A Cl atom occupying an O lattice site (site 1 of 3) in triclinic Ba2 La1 O6 Ru1 (No. 2) (1 of 24 replaced) was studied in HSE06 (remark: not the ground state), where its computed energy separation between the highest filled and lowest empty states equals 1.035 eV, its total spin magnetic moment of the cell equals 11 μ_B and its maximum atom-resolved spin moment equals 1.849 μ_B.
The neutral Cu vacancy in cubic Cu4 In1 La1 (No. 216) (24 atoms per supercell) was studied in HSE06, where its computed energy separation between the highest filled and lowest empty states equals 0.000 eV.
A Bi atom occupying a S lattice site in tetragonal K1 Rb3 S2 (No. 115) (1 of 8 replaced) was studied in HSE06, where its computed energy separation between the highest filled and lowest empty states equals 0.893 eV, its total spin magnetic moment of the cell equals 1 μ_B and its maximum atom-resolved spin moment equals 0.603 μ_B.
triclinic Bi5 Sb1 Se2 Te7 (No. 1) was studied in rVV10, where its computed energy separation between the highest filled and lowest empty states equals 0.062 eV.